Computed values

r²SCAN+rVV10 gives a (0 1 0)-oriented surface of PbN₃Br (Pnma, No. 62) (6.3 Å film) a CBM depth below vacuum of 3.56 eV.
PBEsol gives a (0 1 0)-oriented surface of In₂AgTe₃I (Cm, No. 8) (11.1 Å film) a CBM depth below vacuum of 4.33 eV.
HSEsol gives a (112̄0)-oriented surface of ordered In₀.₈Ga₀.₂As₀.₂Sb₀.₈ (R3m, No. 160) (9.0 Å film) (remark: doubtful: this k-mesh is coarse for a metal) a CBM depth below vacuum of 3.77 eV.
TPSS gives a (112̄0)-oriented surface of Zn₃S₂Se (P3m1, No. 156) (7.7 Å film) a CBM depth below vacuum of 3.46 eV.
HSE06 predicts that a (0 1 0)-oriented surface of SnPbSr₂O₆ (P2₁/c, No. 14) (11.8 Å film) has a CBM depth below vacuum of 4.89 eV.
HSE06+D3(BJ) gives a 2D sheet of ordered HfS₁.₆Se₀.₄ (C2/m, No. 12) (1 layer) a CBM depth below vacuum of 4.85 eV.
BLYP predicts that a (1 1 0)-oriented surface of VNiO₄ (C2/c, No. 15) (9.0 Å film) has a CBM depth below vacuum of 7.03 eV.
r2SCAN gives the (010) surface of LiCaGaN2 (P21/c) (10.3 Å film) a CBM depth below vacuum of 1.88 eV.
HISS predicts that a 2D sheet of ordered In₀.₅Al₀.₅Cl₃ has a CBM depth below vacuum of 3.42 eV.
r²SCAN+SOC gives a (0 0 1)-oriented surface of WNiO₄ (P2₁/c, No. 14) (5.0 Å film) a CBM depth below vacuum of 4.97 eV.
HISS predicts that a sheet of Ga8Te3Se5 (remark: doubtful) has a CBM depth below vacuum of 3.62 eV.
r²SCAN+rVV10 predicts that the (11-20) surface of Y2SSeH2 (P-3m1) (9.4 Å film) has a CBM depth below vacuum of 2.78 eV.
r2SCAN predicts that a thin (112̄0)-oriented layer of ordered Cs₀.₈K₀.₂H (about 9 Å thick (on the ordered crystal's own axes), with Tl for the outermost Cs) has a CBM depth below vacuum of 1.98 eV.
HSEsol gives a (1 0 0)-oriented surface of perovskite CoNaF₃ (5.6 Å film) (remark: not the ground state) a CBM depth below vacuum of 2.23 eV.
HSE06 gives a (1 1 0)-oriented surface of RbCl₂F (P4/mmm, No. 123) (8.4 Å film) a CBM depth below vacuum of 3.01 eV.
LDA gives a 2D sheet of ZrBrCl (R3m, No. 160) (2 layers) (remark: doubtful) a CBM depth below vacuum of 3.72 eV.